- SiTe2 (space group Pa-3), +1.6% uniaxial strain along [111]: OFR2 mean atomic volume 26 A^3/atom
- NbSCl2 (space group C2): TASK (remark: doubtful) effective mass of electrons 2.00 m_e
- Co6PtNi intermetallic (space group C2/m), uniaxial strain ∥ [100]: +1.2%: DFT-HSE06 theoretical energy gap 0.0 eV
- NiCuIn intermetallic (space group Imma), at p = 4.5 GPa: DFT-HSE06 theoretical energy gap 0.0 eV